Formula & Space group & Method & Result \\
\hline
CSi5 & #44 & r2SCAN & ΔEf 0.12 eV atom⁻¹ \\
palladium platinum boride PdPt3B2 & #6 & RPA@r2SCAN & ΔH_mix relative to Pd2B (Pnnm) and Pt2B (Pnnm) -14.70 meV per atom \\